Q: What does DFT (PBEsol) give for a neutral Sc vacancy (8-fold site) in Sc3HfCu2 (P4/mmm) (24-atom cell, from the pure elements) (remark: doubtful)?
A: The ΔEf is 2.5 eV.

Task: estimate the r2SCAN+D3(BJ) result for a neutral missing Te atom (site 3 of 5) in Hf3Sn2Se5Te5 (P1) (30 atoms per supercell, pure elements as reference).
Answer: ΔEf 2.4 eV

Task: estimate the MS0 result for a neutral Si-on-Sn antisite defect (site 1 of 2) in ordered Sn0.375Si0.625 (P-4m2) (Sn-rich limit, 32-atom supercell) (remark: doubtful: it includes the strain energy of another functional's geometry).
Answer: ΔEf -0.7 eV

Task: estimate the r2SCAN+SOC result for a neutral missing Te atom (site 1 of 2) in Y8ZnP3Te4 (R-3m) (32 atoms per supercell, pure elements as reference) (remark: doubtful: it includes the strain energy of another functional's geometry).
Answer: ΔEf 4.5 eV

Q: What does MACE-MPA-0 (machine-learned potential) give for a neutral missing K atom in RbK2Cu3As2 (R-3m) (32 atoms per supercell, pure elements as reference)?
A: The ΔEf is 0.9 eV.

Task: estimate the r2SCAN+rVV10 result for the neutral Y self-interstitial in Y2IrNiB2N2 (P-4m2) (32 atoms per supercell, pure elements as reference) (remark: doubtful: it includes the strain energy of another functional's geometry).
Answer: ΔEf 8.3 eV

Q: What does r2SCAN+SOC give for a neutral missing Au atom (next to 1 Au, 1 In and 6 Sn) in AuCuInSn3 (P3m1) (36 atoms per supercell, pure elements as reference) (remark: doubtful: it includes the strain energy of another functional's geometry)?
A: The ΔEf is 0.7 eV.

Q: What does mBEEF give for a neutral Ag-on-Pt antisite (6-fold site) in Pt2AgSe3 (P-3m1) (36-atom cell, from the pure elements)?
A: The ΔEf is 1.3 eV.

Q: What does DFT (PBEsol) give for a neutral I vacancy in Cd4AsSe2I (I-42m) (32-atom cell, from the pure elements)?
A: The ΔEf is 2.9 eV.

Q: What does DFT (PBEsol) give for a neutral missing C atom (next to 6 Nb) in HfNbInC (P-3m1) (32 atoms per supercell, pure elements as reference)?
A: The ΔEf is 3.3 eV.

Task: estimate the PET-OMat-S+D3(BJ) (machine-learned potential) result for a neutral missing S atom (site 4 of 4) in ZrSnPt2S8 (P-3m1) (36 atoms per supercell, pure elements as reference).
Answer: ΔEf 2.1 eV

Task: estimate the r2SCAN+rVV10 result for a neutral missing F atom (site 1 of 9) in beta-Li3VF6 (60 atoms per supercell, pure elements as reference).
Answer: ΔEf 5.5 eV